DFT results

[r²SCAN+rVV10] bare ruthenium (0001) substrate, band of the antisymmetric deformation of CH3 bonded to three Ru (4 modes per cell) at the reacting site before the step AlMe2* → AlMe* + Me* (earlier: AlMe3 monomer dissociates at its bond to Me), 1.0 nm² cell (remark: not checked against measurements; one Me had left the Al atom beforehand, which the equation doesn't show; other bonds also changed, which the equation doesn't show): infrared band strength per cell for out-of-plane polarisation = 0.0 km/mol
[LDA on r²SCAN+rVV10 geometries] MFM capacitor at 0 V (ferroelectric: tetragonal P4mm PbZr0.5Ti0.5O3 (001), both electrodes: Ir (001)), 16 cation planes thick, ending in (Zr,Ti)O2 below and PbO above, ordered alloy, fcc Ir strained to fit the film, abrupt single-domain model (remark: not checked against measurements; a band edge is near the Fermi level in r2SCAN+rVV10, so carriers may spill into the film; such voltages were far off in lab checks, mostly with the wrong sign): built-in voltage (ΦBn,top − ΦBn,bottom)/q at D = 0 = 0.72 V
[r²SCAN+rVV10] (2×1) Si0.5Ge0.5(100) with one chlorine atom chemisorbed on each atom of the surface dimers, etch step (*Ge)2(*GeCl)SiCl + H(g) → (*Ge)2SiHCl + *GeCl• (H• breaking the Si-Ge dimer bond, from the Si side), at a site with one Si that starts bonded to Cl at 2.04, Ge at 2.38, Ge at 2.39 and Ge at 2.46 Å, whose 2.46 Å bond breaks, 1.22 nm² cell (remark: one random arrangement of the alloy): vibrational zero-point correction to the product energy with respect to the infinitely separated reactants = 0.21 eV
[r2SCAN] hexagonal gallium(III) nitride, Ca-Ga pair (Ca_Ga–Ga_i), charge +2 (remark: such values missed their lab check): initial-state N 1s core-level binding-energy shift relative to the perfect crystal, averaged over 2 atoms 1.8 Å from the defect center = 1.14 eV, initial-state N 1s core-level shift ΔEB with respect to the perfect crystal for the atom at 2.4 Å from the defect centre = -0.19 eV, initial-state N 1s core-level shift ΔEB with respect to the perfect crystal for the atom at 2.5 Å from the defect centre = 0.90 eV, initial-state N 1s core-level shift ΔEB with respect to the perfect crystal for the atom at 3.1 Å from the defect centre = 1.37 eV, initial-state N 1s core-level shift ΔEB with respect to the perfect crystal for the atom at 3.3 Å from the defect centre = 1.08 eV, initial-state N 1s core-level binding-energy shift relative to the perfect crystal, averaged over 2 atoms 3.4 Å from the defect center = 1.04 eV
[PBEsol] cobalt metal (space group P6_3/mmc), in shear on (0001) along [1-100], other stresses relaxed: net magnetic moment of the 2-atom cell under a shear strain of 10.5% = 3.18 μ_B, net magnetic moment of the 2-atom cell under a shear strain of 14% = 3.22 μ_B
[r²SCAN ΔSCF on r²SCAN+rVV10 geometries] pristine β-Si3N4(0001), C atom (in C6H14NSi; bonded to 2 H and C, and to Si of the surface; C-C 1.54 Å, C-surface Si 1.89 Å) of reacted SiH3(NiPr2) (split into C6H14NSi (on N and Si), H (on Si) and 2 × H (on N)), coverage 0.67 per nm² (remark: its lab check passed, but had no case like this; the surface is metastable, as it has a lower form; other products may be lower): binding energy Eb of the carbon 1s level with respect to the vacuum level of the surface without adsorbates (calibrated to one measured line) = 289.29 eV
[PBEsol on r²SCAN geometries] added Nb atom in a-Cu50Ta50, relaxed from the largest voids, mean over sites (remark: the same calculation in r2SCAN missed its lab check; a learned potential made the glass; some hops end in hardly any well; single hops understate the barrier to diffusion): lowest barrier for a single hop = 1.37 eV
[RPBE] cluster of 3 Pd atoms on the bare RuO2(110) surface, lowest form found, unreacted with the surface (remark: the same calculation in r2SCAN+rVV10 missed its lab check; the slab's magnetism may be an artefact; this method wrongly makes the bulk metal magnetic): energy per atom above the bulk-metal reference = 1.13 eV
[PBE0-D3(BJ) on r²SCAN+rVV10 geometries] amorphous phase of TeO2, reaction Te-O + NH3 → Te-NH2 + H-O of one molecule with one Te-O bond, at one 1.99 Å bond picked as typical, with the attacked Te bonded to 4 O, and the leaving O to 2 Te at an angle of 126° to the bond (remark: a learned potential made the glass): calculated gamma-point energy gap of the simulation cell before exposure to the molecule = 4.59 eV, calculated HOMO–LUMO gap of the reactant-complex cell at Γ = 4.48 eV, calculated band gap Eg of the simulation cell (Γ point, product) = 4.61 eV
[ωB97M-V//r²SCAN+rVV10] ScF3(100) at its fivefold site, reaction Sc(OH)2* + F* → Sc vacancy + ScF(OH)2(g) at a top Sc atom (originally bonded to 5 F), 1.62 nm² cell (remark: not checked against measurements; includes a rearrangement of the surface; the vacancy's form may be peculiar to r2SCAN+rVV10): E_des of the etch product = 5.72 eV
[HSE06-D3(BJ) on r²SCAN+rVV10 geometries] one Br atom on a suspended h-BN monolayer with an SW defect, the relaxed defect's two sides differ, and one is called the upper, where it lands from below (remark: bonds of the sheet break open; new bonds form within the sheet; the atom heals the defect): total magnetic moment μ_tot (spin contribution) = 1 μ_B, calculated Eg at Γ (72-atom periodic sheet) = 1.68 eV
[r²SCAN-D4//ωB97X-D3(BJ) (ωB97X-V for some structures)] gas-phase reaction WCl6 + CH3SH → W(CH3S)Cl5 + HCl (remark: the same calculation in ωB97M-V missed its lab check on activation energies): enthalpic barrier at 298 K from infinitely separated reactants along the singlet reaction path = 77.9 kJ/mol
[DD-RSH-CAM] magnesium aluminum oxide spinel (space group Fd-3m), W substitutional on Al (WAl) (remark: spin-orbit coupling matters here, and is left out; less sure for a partly filled d or f shell; the host's gap may be too wide): (2+/3+) thermodynamic transition level above the valence band edge = 3.05 eV, (2+/3+) thermodynamic transition level below the conduction band edge = 6.18 eV, (+/2+) thermodynamic transition level above the valence band edge = 4.08 eV, (+/2+) thermodynamic transition level below the conduction band edge = 5.15 eV, (0/+) thermodynamic transition level above the valence band edge = 5.28 eV, (0/+) thermodynamic transition level below the conduction band edge = 3.96 eV
[r2SCAN] a-In-Zn-O (cation ratio In:Zn = 1:2), O atom (bonded to 2 In and 2 Zn; 3.41 Å from the defect) at an O vacancy with one H 2.9 Å away (charge -1; as H on metal; the missing O was bonded to 4 Zn; the metals nearest to the vacant site are Zn at 1.5 Å, Zn at 1.6 Å, Zn at 1.8 Å, Zn at 2.3 Å and Zn at 3.2 Å) (remark: not checked against measurements; a learned potential made the glass; it may ionize in a larger cell; metals trap two of the electrons, and in HSE06 such forms are almost never as stable as charge +1; without the cell's charged background, about 0.2 eV higher per unit of positive charge; with the core hole its sign may differ): initial-state O 1s binding energy relative to the average for oxygen in the defect-free film = -0.17 eV, defect-induced initial-state shift in the O 1s binding energy of the same atom = -0.14 eV
[r2SCAN] a-Ga-Zn-O (cation ratio Ga:Zn = 1:5), O atom (bonded to 1 Ga and 3 Zn; 3.39 Å from the defect) at interstitial H (charge -1; as a hydroxyl; nearest metals Zn at 2.2 Å, Zn at 2.3 Å, Zn at 2.3 Å, Zn at 2.4 Å and Zn at 2.5 Å) (remark: not checked against measurements; a learned potential made the glass; it may ionize in a larger cell; metals trap two of the electrons, and in HSE06 such forms are almost never as stable as charge +1; without the cell's charged background, about 0.2 eV higher per unit of positive charge; with the core hole its sign may differ): initial-state O 1s binding energy relative to the average for oxygen in the defect-free film = 0.19 eV, defect-induced initial-state shift in the O 1s binding energy of the same atom = -0.06 eV
[TASK] near-interfacial Zn_i defect in an a-Al2O3/a-InGa3Zn2O8 stack, 4.8 Å into the amorphous Al2O3 from interface 2, bonded to 4 O at charge +2 (remark: one site in one model; shallow levels aren't counted): stable charge state across the a-InGa3Zn2O8 band gap = 2 e